DFT results

1. chlorinated monoclinic HfO2(-111), with 2.3 terminal Cl and 6.9 bridging Cl per nm², recoil ejection of Cl from the surface, kick 50° from the outward normal at a random open azimuth to the Cl atom, which has 1 Cl-Hf bond to the surface and is outermost, 1.31 nm² cell at 0 K, one trajectory after a recoil of 9.236 eV: r²SCAN molecular dynamics Cl height change z(11.64 fs) − z(0) 0.51 angstrom, Cl height change z(25.7 fs) − z(0) 1.05 angstrom, Cl height change z(39.38 fs) − z(0) 1.52 angstrom, Cl height change z(55.43 fs) − z(0) 2.01 angstrom, Cl height change z(73.83 fs) − z(0) 2.52 angstrom, Cl height change z(94.5 fs) − z(0) 3.04 angstrom